{"formula": "C9H6CoN6O2", "sg": "C2/m", "xc": "HSE06 hybrid DFT", "calculated monolayer energy gap [eV]": 2.69}
{"formula": "AgRh2F12", "sg": "P-1", "xc": "HSE06 hybrid DFT", "calculated monolayer energy gap [eV]": 1.76}
{"formula": "ScPS4", "sg": "P-1", "xc": "HSE06 hybrid DFT", "calculated monolayer energy gap [eV]": 3.00}
{"formula": "LaSbS2Br2", "sg": "P21/c", "xc": "HSE06 hybrid DFT", "calculated monolayer energy gap [eV]": 3.37}
{"formula": "HTeO3", "sg": "Pna21", "xc": "HSE06 hybrid DFT", "calculated monolayer energy gap [eV]": 4.17}
{"formula": "C9H10NO9Tb", "sg": "P-1", "xc": "HSE06 hybrid DFT", "remark": "4f levels left out", "calculated monolayer energy gap [eV]": 3.95}
{"formula": "HfZrS4", "sg": "C2/m", "xc": "r²SCAN+rVV10", "calculated monolayer energy gap [eV]": 1.52, "calculated lowest single-layer direct bandgap [eV]": 1.54, "calculated monolayer bandgap with SOC [eV]": 1.47}
{"formula": "RhSeI", "sg": "P21/m", "xc": "HSE06 hybrid DFT", "calculated monolayer energy gap [eV]": 1.89}
{"formula": "PbO", "sg": "Pbcm", "xc": "HSE06 hybrid DFT", "calculated monolayer energy gap [eV]": 3.74}
{"formula": "C14H14Br2N4Pb", "sg": "P2/c", "xc": "HSE06 hybrid DFT", "calculated monolayer energy gap [eV]": 2.09}
{"formula": "CaMgAsCl", "sg": "R-3m", "xc": "r²SCAN+rVV10", "calculated monolayer energy gap [eV]": 2.39, "calculated lowest single-layer direct bandgap [eV]": 3.08}
{"formula": "TaRhTe2", "sg": "P21/c", "xc": "HSE06 hybrid DFT", "calculated monolayer energy gap [eV]": 0.42}
{"formula": "Zr(HPO3)2", "sg": "P-3", "xc": "r²SCAN+rVV10", "calculated monolayer energy gap [eV]": 5.53}
{"formula": "GdBrF2", "sg": "R-3m", "xc": "HSE06 hybrid DFT", "calculated monolayer energy gap [eV]": 6.17}
{"formula": "C9H10HoNO9", "sg": "P-1", "xc": "r²SCAN+rVV10", "remark": "4f levels left out", "calculated monolayer energy gap [eV]": 3.16, "calculated lowest single-layer direct bandgap [eV]": 3.17}
{"formula": "MgS2O6F2", "sg": "P-3", "xc": "HSE06 hybrid DFT", "calculated monolayer energy gap [eV]": 8.39}
{"formula": "CdC4N2H4Cl2", "sg": "C2/m", "xc": "HSE06 hybrid DFT", "calculated monolayer energy gap [eV]": 3.39}
{"formula": "LiInCl4", "sg": "C2/m", "xc": "r²SCAN+rVV10", "calculated monolayer energy gap [eV]": 4.20, "calculated lowest single-layer direct bandgap [eV]": 4.21}
{"formula": "HfGeTe", "sg": "P4/nmm", "xc": "r²SCAN+rVV10", "calculated monolayer energy gap [eV]": 0.00}
{"formula": "InSbTe3", "sg": "Pnma", "xc": "HSE06 hybrid DFT", "calculated monolayer energy gap [eV]": 1.21}
{"formula": "C6H6CaCl2N2O", "sg": "Pc", "xc": "HSE06 hybrid DFT", "calculated monolayer energy gap [eV]": 4.19}
{"formula": "CoWTeO6", "sg": "P21212", "xc": "HSE06 hybrid DFT", "calculated monolayer energy gap [eV]": 4.12}
{"formula": "SnNbF7", "sg": "P21/m", "xc": "HSE06 hybrid DFT", "calculated monolayer energy gap [eV]": 4.87}
{"formula": "Sr6NiRh", "sg": "C2/m", "xc": "r²SCAN+rVV10", "calculated monolayer energy gap [eV]": 0.00}